{"formula": "VPt3Zn2", "sg": "P4/mmm", "xc": "PET-OMat-S (machine-learned potential)", "shear modulus (VRH average) [GPa]": 73.88, "isotropic Young's modulus in the Voigt–Reuss–Hill (VRH) scheme [GPa]": 195.6, "stiffness matrix element C11 [GPa]": 323.1, "stiffness matrix element C12 [GPa]": 89.61, "stiffness matrix element C13 [GPa]": 148.0, "stiffness matrix element C33 [GPa]": 246.7}
{"formula": "Hg4O2TeS", "sg": "Cm", "xc": "MACE-MPA-0 (machine-learned potential)", "shear modulus (VRH average) [GPa]": 8.46, "isotropic Young's modulus in the Voigt–Reuss–Hill (VRH) scheme [GPa]": 24.11, "maximum phonon frequency at Γ (simulation cell) [cm-1]": 351.9, "Poisson's ratio (Voigt–Reuss–Hill average)": 0.425, "longitudinal acoustic velocity (polycrystalline average) [km s⁻¹]": 2.742, "speed of sound (shear waves, polycrystal) [km s⁻¹]": 0.989}
{"formula": "rhombohedral Hg2 Se1 Te4 Zn3", "sg": "R3m", "xc": "Stillinger-Weber (force field)", "shear modulus (VRH average) [GPa]": 18.27, "isotropic Young's modulus in the Voigt–Reuss–Hill (VRH) scheme [GPa]": 48.78, "stiffness matrix element C11 [GPa]": 77.00, "stiffness matrix element C12 [GPa]": 37.67, "stiffness matrix element C13 [GPa]": 34.62, "stiffness matrix element C33 [GPa]": 76.41}
{"formula": "tetragonal Au1 Co2 Mn1 N1", "sg": "P4/mmm", "xc": "PET-OMat-S (machine-learned potential)", "shear modulus (VRH average) [GPa]": 80.93, "isotropic Young's modulus in the Voigt–Reuss–Hill (VRH) scheme [GPa]": 209.6, "stiffness matrix element C11 [GPa]": 307.7, "stiffness matrix element C12 [GPa]": 148.3, "stiffness matrix element C13 [GPa]": 99.76, "stiffness matrix element C33 [GPa]": 243.1}
{"formula": "Sc2TiCu3", "sg": "Cmmm", "xc": "MACE-MPA-0 (machine-learned potential)", "shear modulus (VRH average) [GPa]": 41.11, "isotropic Young's modulus in the Voigt–Reuss–Hill (VRH) scheme [GPa]": 107.2, "Poisson's ratio (Voigt–Reuss–Hill average)": 0.303, "longitudinal acoustic velocity (polycrystalline average) [km s⁻¹]": 5.115, "speed of sound (shear waves, polycrystal) [km s⁻¹]": 2.719, "Debye temperature (elastic) [K]": 356.4}
{"formula": "trigonal Al9 Cu1 Ti2", "sg": "P-3m1", "xc": "PET-OMat-S (machine-learned potential)", "shear modulus (VRH average) [GPa]": 48.92, "isotropic Young's modulus in the Voigt–Reuss–Hill (VRH) scheme [GPa]": 125.8, "stiffness matrix element C11 [GPa]": 177.4, "stiffness matrix element C12 [GPa]": 62.46, "stiffness matrix element C13 [GPa]": 62.24, "stiffness matrix element C33 [GPa]": 152.4}
{"formula": "orthorhombic B4 V3 Zr1", "sg": "Pmm2", "xc": "PET-OMat-S (machine-learned potential)", "shear modulus (VRH average) [GPa]": 168.1, "isotropic Young's modulus in the Voigt–Reuss–Hill (VRH) scheme [GPa]": 404.1, "Poisson's ratio (Voigt–Reuss–Hill average)": 0.202, "longitudinal acoustic velocity (polycrystalline average) [km s⁻¹]": 8.795, "speed of sound (shear waves, polycrystal) [km s⁻¹]": 5.377, "Debye temperature (elastic) [K]": 813.6}
{"formula": "Fe3Al2Pb", "sg": "P-6m2", "xc": "MACE-MPA-0 (machine-learned potential)", "shear modulus (VRH average) [GPa]": 49.74, "isotropic Young's modulus in the Voigt–Reuss–Hill (VRH) scheme [GPa]": 127.1, "stiffness matrix element C11 [GPa]": 198.0, "stiffness matrix element C12 [GPa]": 102.9, "stiffness matrix element C13 [GPa]": 30.88, "stiffness matrix element C33 [GPa]": 157.8}
{"formula": "hexagonal C2 Hf4 Si1 Sn1", "sg": "P-6m2", "xc": "PET-OMAD-S (machine-learned potential)", "shear modulus (VRH average) [GPa]": 87.67, "isotropic Young's modulus in the Voigt–Reuss–Hill (VRH) scheme [GPa]": 219.1, "stiffness matrix element C11 [GPa]": 245.5, "stiffness matrix element C12 [GPa]": 84.17, "stiffness matrix element C13 [GPa]": 99.39, "stiffness matrix element C33 [GPa]": 255.9}
{"formula": "monoclinic Bi3 Sb1 Si2 Zn2", "sg": "C2", "xc": "PBEsol", "shear modulus (VRH average) [GPa]": 23.68, "isotropic Young's modulus in the Voigt–Reuss–Hill (VRH) scheme [GPa]": 61.03, "Poisson's ratio (Voigt–Reuss–Hill average)": 0.289, "longitudinal acoustic velocity (polycrystalline average) [km s⁻¹]": 3.470, "speed of sound (shear waves, polycrystal) [km s⁻¹]": 1.891, "Debye temperature (elastic) [K]": 203.6}
{"formula": "trigonal Cd2 S2 Sn1 Te1", "sg": "P3m1", "xc": "PET-MAD-S 1.6 (machine-learned potential)", "shear modulus (VRH average) [GPa]": 19.06, "isotropic Young's modulus in the Voigt–Reuss–Hill (VRH) scheme [GPa]": 51.31, "stiffness matrix element C11 [GPa]": 82.06, "stiffness matrix element C12 [GPa]": 48.13, "stiffness matrix element C13 [GPa]": 38.54, "stiffness matrix element C33 [GPa]": 85.80}
{"formula": "tetragonal Mo5 W3", "sg": "P-4m2", "xc": "EAM (force field)", "shear modulus (VRH average) [GPa]": 135.2, "isotropic Young's modulus in the Voigt–Reuss–Hill (VRH) scheme [GPa]": 352.2, "stiffness matrix element C11 [GPa]": 476.0, "stiffness matrix element C12 [GPa]": 219.4, "stiffness matrix element C13 [GPa]": 200.0, "stiffness matrix element C33 [GPa]": 489.4}
{"formula": "trigonal Al1 As1 Bi1 Ga1", "sg": "P3m1", "xc": "PBEsol", "shear modulus (VRH average) [GPa]": 25.22, "isotropic Young's modulus in the Voigt–Reuss–Hill (VRH) scheme [GPa]": 65.17, "stiffness matrix element C11 [GPa]": 86.01, "stiffness matrix element C12 [GPa]": 38.24, "stiffness matrix element C13 [GPa]": 28.74, "stiffness matrix element C33 [GPa]": 107.5}
{"formula": "trigonal Ag1 Cs1 F6 Pt1", "sg": "P312", "xc": "PBEsol", "shear modulus (VRH average) [GPa]": 6.53, "isotropic Young's modulus in the Voigt–Reuss–Hill (VRH) scheme [GPa]": 17.85, "stiffness matrix element C11 [GPa]": 39.65, "stiffness matrix element C12 [GPa]": 29.44, "stiffness matrix element C13 [GPa]": 15.12}
{"formula": "monoclinic Li2 Mg1 Te4 Th1", "sg": "P2/m", "xc": "PBEsol", "shear modulus (VRH average) [GPa]": 18.97, "isotropic Young's modulus in the Voigt–Reuss–Hill (VRH) scheme [GPa]": 48.22, "Poisson's ratio (Voigt–Reuss–Hill average)": 0.271, "longitudinal acoustic velocity (polycrystalline average) [km s⁻¹]": 3.203, "speed of sound (shear waves, polycrystal) [km s⁻¹]": 1.794}
{"formula": "monoclinic Cl1 I2 Rh1", "sg": "C2/m", "xc": "MACE-MPA-0+D3(BJ) (machine-learned potential)", "shear modulus (VRH average) [GPa]": 10.09, "isotropic Young's modulus in the Voigt–Reuss–Hill (VRH) scheme [GPa]": 25.37, "Poisson's ratio (Voigt–Reuss–Hill average)": 0.257}